PBEsol+DMFT gives Fe substituting for Co in Rh7Co [Fm-3m] (1 in 4) (remark: not the ground state) a largest lasting moment of a d shell in the paramagnet of 2.689 μB and a largest instantaneous moment of a d shell of 2.926 μB.

r²SCAN predicts that intermetallic ScNiZnAl [No. 44] has a density of states within about 0.4 eV of the Fermi level of 0.432 states/eV per atom, a shear modulus (Hill average) of 53.10 GPa, a Young's modulus (Hill average) of 138.8 GPa, a Poisson's ratio (Hill average) of 0.307, a longitudinal speed of sound in a polycrystal of 5.851 km/s and a transverse speed of sound in a polycrystal of 3.089 km/s.

PET-MAD-S 1.6 (machine-learned potential) predicts that the (111) facet of rubidium tantalum chloride Rb₂TaCl₆ [No. 225] (17.2 Å thick film) has a surface energy of 0.09 J/m².

HSE predicts that Al₆BGaN₈ [No. 115] has a calculated widest gap near the Fermi level of 4.467 eV and a calculated gap between filled and empty levels of 4.467 eV.

BEEF-vdW gives NSc₃Si [No. 127] (remark: doubtful: it includes the strain energy of another functional's geometry) a formation energy of -1.10 eV per atom.

optPBE-vdW gives Hg substituting for Al (11-fold site) in Ba7Al13 [P-3m1] (1 in 26) (remark: doubtful: it includes the strain energy of another functional's geometry) a substitution energy of 0.05 eV.

r²SCAN predicts that intermetallic Ru₂Co₂NiAl₅ [No. 38] has a formation energy of -0.66 eV per atom.

GGA-PBEsol gives neutral antisite Rh on the Sb sublattice (Rh_Sb) in barium rhodium antimonide Ba₆RhSb₂ [No. 157] (periodic cell with 27 atoms) a mean outward shift of the defect site's first shell of neighbours of -0.142 Å and a largest shift of a host atom of 0.247 Å.

r²SCAN predicts that Ba3In2Ge4 [C2/m] has a lattice constant a of 13.40 Å, a lattice constant b of 4.449 Å and a lattice constant c of 9.478 Å.

r²SCAN gives Cu substituting for Ag (Cu_Ag) (10-fold site) in intermetallic Ba₅Ag₃ [No. 69] (sublattice concentration 1/12) a substitution energy of 0.84 eV.

MVS gives Pb substituting for In (Pb_In) (site 1 of 5) in intermetallic Ba₂In₇Al [No. 21] (sublattice concentration 1/21) a density of states within about 0.4 eV of the Fermi level of 0.248 states/eV per atom.

r²SCAN predicts that a neutral Ti-on-Ba antisite in Ba2TiRuO6 [P4/mmm] (30-atom cell) has a mean outward shift of the defect site's first shell of neighbours of -0.100 Å and a largest shift of a host atom of 0.317 Å.

GGA-PBEsol gives intermetallic Nb₂RuIr₃ [No. 10] (remark: doubtful: it relaxed to a cell whose proportions differ from the given one's by over 8%) a volume of 14.9 Å³ per atom.

GGA-PBEsol predicts that Pb substituting for Ge (Pb_Ge) (next to 5 Ni and 4 Pt) in platinum nickel germanide PtNi₃Ge₂ [No. 99] (sublattice concentration 1/8) has a substitution energy of 1.96 eV.

r²SCAN gives Sb substituting for Si in TaSi2 [P3212] (1 in 18) a lattice constant a of 4.820 Å, a lattice constant c of 6.608 Å, a mean distance from the doped site to its 14 nearest neighbours of 2.923 Å and a change in volume per atom of 2.412 %.

GGA-PBEsol predicts that the (010) surface of Cr3Pd7 [C2/m] (7.7 Å film) (remark: not the ground state) has a net magnetic moment of 1.05 μB per atom.

GGA-PBEsol predicts that the intermetallic Ti₂Sn (001) surface [No. 139] (18.0 Å thick film) has a density of states within about 0.2 eV of the Fermi level of 1.644 states/eV per atom.

HSE gives Ge₁₆RuSi₁₅ [No. 217] a calculated widest gap near the Fermi level of 1.172 eV and a calculated gap between filled and empty levels of 1.172 eV.

optB86b-vdW gives the Mg₂SSe (010) surface [No. 59] (10.6 Å thick film) an electron affinity of 3.10 eV.

optB88-vdW gives La substituting for Y in Y2HfN3 [I4/mmm] (1 in 10) a density of states within about 0.4 eV of the Fermi level of 0.188 states/eV per atom.

DFT-LDA gives the intermetallic CrAl (110) surface [No. 74] (3.7 Å thick film) a work function of 4.24 eV.

vdW-DF-cx gives Cr substituting for In (Cr_In) (site 1 of 2) in indium telluride In₃Te₄ [No. 166] (sublattice concentration 1/12) a density of states within about 0.4 eV of the Fermi level of 0.303 states/eV per atom, a spin polarisation near the Fermi level of 10.44 %, a net spin moment of the cell of 3.732 μB and a largest spin moment on one atom of 3.696 μB.

HSE gives the (100) facet of CsAlCl₄ (cesium aluminum chloride) [No. 62] (11.6 Å thick film) a calculated smallest direct gap of 6.718 eV.

r²SCAN predicts that a neutral Pd monovacancy (V_Pd) in AsBBa₂Pd₆ [No. 12] (periodic cell with 30 atoms) has a largest shift of a host atom of 0.273 Å.